Compound & Theory & Calculated VBM–CBM gap [eV] \\
\hline
weberite CuF$_{7}$InNa$_{2}$ & r2SCAN meta-GGA & 1.36 \\